{"compound": "V2MoB6", "space_group": "P6/mmm, No. 191", "system": "substitutional titanium on the vanadium site, 1 in every 6 substituted", "method": "DFT-PBEsol", "energy of substitution [eV]": -1.1}
{"compound": "Ti3Pt2NiSi3", "space_group": "Imm2, No. 44", "method": "DFT-PBEsol", "calculated electronic band gap [eV]": 0.9}